First-principles data

compound; system; method; d(H–O) at the TS (bond formed) [angstrom]; d(Ti–O) at the TS (bond formed) [angstrom]; TS bond length of the O–H bond that is cleaved [angstrom]; TS bond length of the Ti–O bond that is cleaved [angstrom]; lower bound on ν_imag at the transition state [cm⁻¹]
hydroxylated ZrO2(-111) (monoclinic) with 2.3 terminal OH, 2.3 bridging OH and 2.3 H2O per square nanometre; reaction O-H* + Ti(OiPr)4 → O-Ti(OiPr)3* + iPrOH (first ligand exchange), 1.33 nm² surface cell; r2SCAN+rVV10; 1.16; 1.99; 1.29; 2.32; 724